DFT results

Crystal  Space group  System  Functional  Remark  Result
Al(CH₃)₂* + MoO₂Br₂* → Al(CH₃)₂Br* + MoO₂Br* on Mo(111)  -  -  rev-vdW-DF2  the barrier may be too low, as DFT didn't follow the whole path  r(Mo···Br) of the scissile bond in the transition structure 3.49 angstrom; Al–Br distance in the transition state, forming bond 2.95 angstrom; TS imaginary mode frequency with a frozen slab (absolute value) 42 1/cm; net Bader charge of the adsorbate at the transition state -1.83 e; E_ZPE(TS) − E_ZPE(IS) 0.01 eV
second intermediate in the aqueous cleavage of the Ge-N bond of Ge(OH)3-NHGeH3 (a cluster model of germanium oxynitride) by F⁻  -  3 further explicit waters, etchant at 1 mol/L, associative path; at this point: adduct  ωB97M-V/SMD//B3LYP-D4  -  Ge-N Wiberg bond order (bond to the leaving group) 0.51; IAO net charge q(Ge) of the central atom 1.73 e; intrinsic atomic orbital (IAO) charge of the departing nitrogen -0.88 e; bond order (Wiberg) of the new Ge–F linkage 0.48
amorphous Al₂O₃ with 7.2 OH per 100 Å² of surface  -  reaction [C6H6N]* + Mo(C6H6)2 → [C6H6N]Mo(C6H6)* + C6H6 at a full inhibitor layer of aniline (bound by aniline + OH* → C6H6N* + H2O; 4.5 per nm²), less one molecule per cell,, surface cell area 1.11 nm²  rev-vdW-DF2//r2SCAN+rVV10  not checked against measurements; from a constrained structure, not a true saddle; one patch of a glass that a learned potential made; the slab has a lower form; the true top may be higher  activation barrier from the adsorbed state 2.53 eV
intermediate local minimum on the potential energy surface of the gas-phase protolysis NbCl₅ + N₂H₄ → Nb(NH₂NH)Cl₄ + HCl  -  spin multiplicity 1, reacting bonds limited to the existing H-N and the new Nb-N  r2SCAN-D4//ωB97X-D3(BJ)  not checked against measurements  enthalpy at 298 K with respect to the infinitely separated reactants -38.3 kJ mol⁻¹
acac* + HCOOH* → Hacac* + HCOO* on Co(0001)  -  Hacac: acetylacetone (enol), acac: acetylacetonate  r2SCAN+rVV10//rev-vdW-DF2  the same calculation in rev-vdW-DF2 missed its lab check  energy barrier measured from the isolated adsorbed reactants 0.61 eV
abstraction reaction SiH₃CH₃ + Br → SiH₂CH₃ + HBr in the gas phase  -  -  PBE0-D3(BJ)//ωB97X-D3(BJ)  -  enthalpy change from reactants to products at 298 K 11.4 kJ mol⁻¹
abstraction transition state of Ga(CH₃)₃(g) + H(g) → Ga(CH₂)(CH₃)₂(g) + H₂(g)  -  on the doublet surface  ωB97X-D3(BJ)  -  absolute value of the imaginary frequency 1453 1/cm; Hirshfeld fragment charge (first reactant) 0.03 e; integrated spin density on the atoms of reactant 1 0.57
unsupported w-GaN(0001) film (P6_3mc, 3 cation layers)  -  bare, faces named by its polarization as cut  HSE06 on r2SCAN+rVV10 geometries  not checked against measurements; the film left that phase as it relaxed, and what it became depends on the search; the k-mesh can miss a band edge  ionization energy (IE) of the surface toward which the polarization points 5.99 eV; VBM depth below the vacuum level of the negative polar face 5.99 eV; electron affinity E_vac − E_C on the side with positive bound polarization charge 2.31 eV; χ (P⁻ surface) 2.31 eV; calculated band-gap energy (counting any surface states) 3.68 eV
oxygen monovacancy in the near-interface region of nitrogen-incorporated SiO₂ on the 4H-SiC polar faces  -  0.9 Å into the amorphous SiO2 from interface 1, the Si face, (0001), of 4H-SiC against nitrided SiO2  HSE  one site in one model; shallow levels aren't counted  equilibrium defect charge at E_F − E_V = 0, referenced to the 4H-SiC valence band 2 e
OH⁻ attack with Si–N bond breaking at the Si(NH₂)₂-NH site of a Si(NH₂)₂NH(SiH₂NH)₂ ring cluster representing silicon nitride in aqueous medium  -  3 additional explicit water molecules, 1 M etchant, associative mechanism  ωB97M-V/SMD//B3LYP-D4  this method missed its lab check; the change with temperature is unreliable; ωB97M-V's Si-N barriers are far below those from measured etch rates  maximum Gibbs energy rise from the reactants or any minimum to a later transition state at 80 °C 81.6 kJ mol⁻¹; log10 of the Eyring rate constant per bond (s⁻¹) at 80 °C and 1 M etchant 0.8
amorphous In-Ga-Zn oxide (In:Ga:Zn = 2:1:1)  -  O atom (bonded to 1 Ga and 3 Zn; 2.89 Å from the defect) at an O vacancy (charge +2; the missing O was bonded to 2 Ga and 1 Zn; nearest metals Zn at 2.0 Å, Ga at 2.2 Å, Ga at 2.3 Å, Ga at 2.5 Å and Ga at 3.3 Å)  HSE06 on r2SCAN geometries  such values missed their lab check; a learned potential made the glass  electric quadrupole coupling constant C_Q of the O-17 nucleus -2.91 MHz
reactant complex of the gas-phase reaction Ru(dmbd)(CO)2 + Si(NH2)(OSiH3)3 → RuH(NHSi(OSiH3)3)(dmbd)(CO)2  -  singlet; second reactant: a molecular model of an amino group on oxide; surface modeled: silicon oxynitride; dmbd: 2,3-dimethylbutadiene  ωB97X-D3(BJ)  -  relative entropy at 298 K and 1 bar (vs. separated reactants) -232.3 J/(mol K); Hirshfeld fragment charge (first reactant) -0.09 e
wz-GaN with a cation-site Lu concentration of 16.7%  -  (0001) layer biaxially strained by -2%, one Ga₄₀Lu₈N₄₈ quasirandom cell, no configurational averaging  r2SCAN+rVV10  -  Bader charge of Ga (average) 1.65 e; Bader charge of Lu (average) 1.94 e; Bader charge of N (average) -1.70 e
trigonal Ni₂Al₃  P3̄m1  (101̄1) facet, outer planes as cut: Ni/Ni/Al/Al2 at depths of 0.0/0.1/1.4/1.5 Å, axes: 4.0 × 4.0 × 4.9 Å  optB88-vdW//rev-vdW-DF2  not checked against measurements  vacuum work function 4.65 eV
otherwise H-saturated Si(110) surface  -  band of the antisymmetric N-H stretch of NH2 bonded to Si (one mode per cell) at the reacting site after the step NH3(g) → NH2* + H* (at two bonded surface atoms (bare Si and bare Si)), 1.3 nm² surface cell  r2SCAN+rVV10  not checked against measurements; this method's intensities are noisy on Si and Ge, and weak ones by twofold or more; the product may have lower forms  per-cell infrared absorption intensity for light polarized normal to the surface 0.0 km/mol
Heusler ScPd₂Sn  -  r2SCAN-optimized geometry  PBEsol + Boltzmann transport with a constant relaxation time  the same calculation in r2SCAN missed its lab check on Hall coefficients for a constant mean free path  normal Hall coefficient at 295 K (low field, negative for n-type conduction) 3.83 ×10⁻¹⁰ m³/C
clean (111) facet of Cu  -  reaction [C6H5S]* + HfCl4 → Cl* + [C6H5S]HfCl3 at a full inhibitor layer of benzenethiol (bound by PhSH → C6H5S* + ½ H2; 5.4 per nm²), surface cell area 1.48 nm²  rev-vdW-DF2//r2SCAN+rVV10  not checked against measurements; a higher saddle may lie on the way; an inhibitor lifts off the surface, over an unknown barrier; from a constrained structure, not a true saddle  transition-state energy relative to the separated reactants 0.65 eV; activation barrier from the adsorbed state 0.98 eV
α-cristobalite SiO₂(101) surface with 4.9 single silanol groups per nm²  -  C atom (in C4H12N2Si; bonded to 3 H and N; one of 3 alike) of the adsorbed product of the step O-SiH(NMe2)2* + H → O-SiH(NMe2)(NMeCH2)* + H2 (earlier: SiH(NMe2)3 binds at O-H and loses NMe2 as HNMe2), adsorption density 0.61 nm⁻²  r2SCAN ΔSCF on r2SCAN+rVV10 geometries  its lab check passed, but had no case like this; the product may have lower forms  C 1s BE (vs. E_vac of the adsorbate-free surface, one-point calibration to experiment) 291.25 eV
Br adatom on free-standing monolayer 2H-MoS₂  -  -  r2SCAN+rVV10  not checked against measurements  neutral-state formation energy with the Br chemical potential set to elemental solid Br 0.76 eV
bare NiO(100)  -  recoil ejection of O from the surface, kick along the outward normal to the O atom, which has 5 O-Ni bonds to the surface and is outermost, 1.38 nm² cell at 0 K  r2SCAN molecular dynamics  not checked against measurements  estimated final outward KE of ejected O following a recoil of 7.579 eV 0.38 eV; estimated final outward KE of ejected O following a recoil of 9.989 eV 2.79 eV
the Σ3 (11-1)/(-1-15)[1-10] asymmetric tilt grain boundary in rock-salt TiC  -  -  r²SCAN  -  shortest C–C interatomic distance 1.41 angstrom; minimum C-Ti distance 2.00 angstrom; shortest Ti–Ti interatomic distance 2.80 angstrom
In₂O₃ in the amorphous state  -  In atom (neighbours O at 2.06, 2.14 and 2.17 Å; H at 1.78 and 2.20 Å; nearest metal In at 3.35 Å; 1.78 Å from the defect) at an O vacancy holding two H (charge 0; as two H on metals; the missing O was bonded to 4 In; nearest metals In at 2.0 Å, In at 2.1 Å, In at 2.9 Å, In at 3.2 Å and In at 3.6 Å)  LAK on r2SCAN geometries  such values missed their lab check, which had only other elements; a learned potential made the glass; the structure isn't a minimum in HSE06  quadrupole coupling constant C_Q of ¹¹⁵In 207 MHz; EFG asymmetry parameter η 0.68
HfO₂/N-incorporated SiO₂ on (001) silicon  -  O atom (bonded to 2 Si at 1.66 to 1.87 Å with an angle of 118°; 2.8 Å from the defect's centre; 1.3 Å into the amorphous SiO2 from the Si/SiO2 interface at the channel's upper face) at a Si dangling bond (backed by three Si) (charge -1; 0.5 Å into the Si from the Si/SiO2 interface at the channel's upper face) in a stack  HSE  one small model of the interface  net charge on O from ground-state IAO population analysis -0.90 e
hydroxylated monoclinic ZrO2(-111), with 4.5 bridging OH per nm²  -  reaction O-[C4H12NSi]* + Hf(NMe2)4 → O-Hf(NMe2)3* + [C4H12NSi]NMe2* (Hf(NMe2)4 = tetrakis(dimethylamido)hafnium) at a full inhibitor layer of bis(dimethylamino)dimethylsilane (bound by SiMe2(NMe2)2 + H* → SiC4H12N* + C2H7N; 2.3 per nm²), less one molecule per cell,, 1.33 nm² cell  ωB97M-V//r2SCAN+rVV10  not checked against measurements; an unconfirmed saddle  transition-state energy relative to the separated reactants 1.62 eV; activation barrier from the adsorbed state 3.92 eV